First-principles data

VMo$_{2}$C$_{2}$ (vanadium molybdenum carbide) (R$\bar{3}$m, #166) by r²SCAN => density 8.04 g/cm³, energy above competing phases 78 meV/atom, cohesive energy 6.48 eV/atom, states at Fermi level 0.51 per eV per atom
CoPd$_{7}$Si$_{8}$ (cobalt palladium silicide) (P$\bar{1}$, #2) by r²SCAN => shear modulus 71 GPa, Young's modulus 186 GPa
Zr-Nb-Rh compound Zr$_{2}$Nb$_{2}$Rh (I4/mmm, #139) by r²SCAN => bulk modulus 152 GPa
Sr$_{3}$CaIr$_{2}$O$_{9}$ (strontium calcium iridium oxide) (P2$_{1}$/c, #14) by r²SCAN => elongation of the equilibrium shape 1.11, flatness of the equilibrium shape 1.029, share of the equilibrium shape on its main form of face 20 %, mean surface energy of the equilibrium shape 1.22 J/m², formation energy of a 5 nm particle -2.058 eV per atom
Sc$_{4}$Te$_{3}$S$_{2}$ (201) surface (C2/m, #12) by r²SCAN => surface energy 0.4 J/m2
ordered Hf$_{0.25}$Zr$_{0.75}$C (Pm$\bar{3}$m, #221) by r²SCAN => formation energy -1.0 eV/atom
Sb2AsS2 (C2/m), interstitial K by a hydrogen-like model (on r²SCAN+rVV10's band mass) (remark: a hydrogen-like estimate) => defect's donor level, below the conduction-band bottom 0.00 eV, defect's deepest level, from the nearer band edge 0.00 eV
Zn$_{3}$AuGaS$_{5}$ (zinc gold gallium sulfide) (P1, #1) by HSE06 => computed least direct gap 2.45 eV, computed band gap with spin-orbit coupling 2.38 eV
AgAsSe$_{2}$ (R$\bar{3}$m, #166) by r²SCAN => shear modulus 26 GPa, Young's modulus 70 GPa
CuSbTe$_{2}$ (Pnma, #62) by r²SCAN+rVV10 => formation energy -0.1 eV/atom
BaGdCl$_{5}$ (barium gadolinium chloride) (C2/c, #15) by r²SCAN => bulk modulus 42 GPa
MgCdSn2As4 (I-4), (103) surface by r²SCAN => surface energy 0.7 J/m2
ordered Sr$_{0.8}$Ca$_{0.2}$O (R$\bar{3}$m, #166) by r²SCAN => net magnetic moment 0.0 μB/atom
Zn$_{8}$OsTa$_{7}$O$_{28}$ (zinc osmium tantalum oxide) (P1, #1) by HSE06 => computed band gap 2.5 eV
Y-Mg-Rh compound YMg$_{4}$Rh (Pmma, #51) by r²SCAN+rVV10 => formation energy -0.3 eV/atom
ordered HgSe$_{0.75}$S$_{0.25}$ (110) surface (Pmn2$_{1}$, #31) by r²SCAN+rVV10 (remark: perhaps lowered by a distortion) => surface energy 0.3 J/m2
Ba-Ag-Zn compound BaAg$_{3}$Zn$_{2}$ (Cmcm, #63) by r²SCAN+rVV10 => bulk modulus 61 GPa
CsPrSe$_{2}$ (cesium praseodymium selenide) (R$\bar{3}$m, #166), interstitial hydrogen by the study of a defect in HSE06 (with r²SCAN+rVV10's lattice and size correction) (remark: 4f levels left out) => defect's acceptor level by HSE06, above the valence-band top 1.65 eV, defect's deepest level by HSE06, from the nearer band edge 0.97 eV, interstitial hydrogen's donor level below the conduction-band bottom, by HSE06 0.97 eV, formation energy of interstitial H⁺ at the valence-band top, from H2 gas, by HSE06 0.31 eV
ZrNiAl-type LaPtSn (11$\bar{2}$0) surface by r²SCAN => surface energy 1.1 J/m2
Th-Pb compound ThPb$_{3}$ (Pm$\bar{3}$m, #221), (111) facet by r²SCAN => surface energy 0.5 J/m2
HfTi4N (C2/c) by r²SCAN => bulk modulus 141 GPa
CsGdMgS$_{3}$ (cesium gadolinium magnesium sulfide) (Cmcm, #63) by r²SCAN => volume 29 Å³/atom
Sr3Ga3N5 (P-1), neutral N vacancy by r²SCAN => change of the net moment by a vacancy 1 μB
La4Sb3 (I-43d), (411) surface by PBEsol => surface energy 1.0 J/m2